DFT results

crystal  functional  remark  surface reaction energy ΔE, each adsorbate in its own cell [eV]
CH2C(CH2)CO* → CH2CCH2* + CO* on Ru(10-11)  rev-vdW-DF2  not checked against measurements  -0.64